Task: estimate the PBEsol result for the band of the rock of SiH3 bonded to Ge (2 modes per cell) at the reacting site after the step SiH3CH3(g) → SiH3* + CH3* (at neighbouring atoms of two dimers in one row (bare Ge and bare Ge)) on Si(001)-2×1 with adsorbed H on all spectator sites (2.4 nm² per periodic cell) (remark: not checked against measurements; the product may have lower forms; rough, from few k-points).
Answer: in-plane IR intensity per cell (x + y) 14 km/mol

Q: What does PBEsol give for the band of the antisymmetric deformation of CH3 bonded to N (4 modes per cell) at the reacting site after the step O-H* + SiMe3(NMe2) → O-SiMe2(NMe2)* + CH4 on amorphous SiO$_{2}$ with 4.1 OH/nm² (1.5 nm² per periodic cell) (remark: not checked against measurements; one small patch, and a learned potential made the glass; the product may have lower forms; rough, from few k-points)?
A: The in-plane IR intensity per cell (x + y) is 84 km/mol.